First-principles data

Q: What does DFT-r2SCAN give for CaMnN2 in Fdd2?
A: The magnetization M is 0.75 Bohr magnetons per atom.